NbTiMo2 (space group Imm2) by r2SCAN+SOC → density of states within about 0.2 eV of the Fermi energy 0.839 states/eV per atom, Fermi-surface average of vF 4.229 10⁵ m/s
TaPt2 (space group Cmcm), -1.5% uniaxial strain along [100] by HSE06 → density of states within about 0.2 eV of the Fermi energy 0.279 states/eV per atom, strain energy per atom 4.770 meV per atom, uniaxial stress (+ tensile, − compressive) -6.080 GPa
Al8In (space group I4/mmm) by r2SCAN (remark: doubtful) → density of states within about 0.2 eV of the Fermi energy 0.357 states/eV per atom
SrPt3Ga2 (space group P6/mmm) by HISS → density of states within about 0.2 eV of the Fermi energy 0.209 states/eV per atom, Voigt–Reuss–Hill shear modulus 70.68 GPa, isotropic Young's modulus in the Voigt–Reuss–Hill (VRH) scheme 182.2 GPa, elastic stiffness coefficient c11 228.2 GPa, elastic stiffness coefficient c12 76.17 GPa, elastic stiffness coefficient c13 102.8 GPa
V2Co3Ni (space group Cmmm) by WC → density of states within about 0.2 eV of the Fermi energy 1.162 states/eV per atom
MnFe2Si3 (space group Cmmm), on the lattice of MnFe2Ge3 by PBEsol → density of states within about 0.2 eV of the Fermi energy 0.621 states/eV per atom, spin polarization near the Fermi level -53.13 %, maximum spin magnetic moment on a single atom 1.779 μ_B
TiPd2 (space group I4/mmm) by vdW-DF2 → density of states within about 0.2 eV of the Fermi energy 0.751 states/eV per atom, Fermi-surface average of vF 2.811 10⁵ m/s
Sn5Ge2Si3 (space group R3m), external pressure of 1 GPa by r2SCAN → density of states within about 0.2 eV of the Fermi energy 0.122 states/eV per atom
LaAu2Ga2 (space group I4/mmm) by SOGGA → density of states within about 0.2 eV of the Fermi energy 0.534 states/eV per atom, Voigt–Reuss–Hill shear modulus 33.45 GPa, isotropic Young's modulus in the Voigt–Reuss–Hill (VRH) scheme 90.81 GPa, elastic stiffness coefficient c11 153.9 GPa, elastic stiffness coefficient c12 60.49 GPa, elastic stiffness coefficient c13 95.80 GPa
Sc3ZnO (space group P63/m) by revTPSS → density of states within about 0.2 eV of the Fermi energy 1.044 states/eV per atom
AgGe (space group Cmcm) by r2SCAN → density of states within about 0.2 eV of the Fermi energy 0.334 states/eV per atom, orientationally averaged unscreened plasma frequency 7.321 eV, directionally averaged resistivity–mean free path product 10.25 10⁻¹⁶ Ω m²
TiIrNiGe (space group I-4m2) by PBEsol → density of states within about 0.2 eV of the Fermi energy 0.852 states/eV per atom, Fermi-surface average of vF 2.281 10⁵ m/s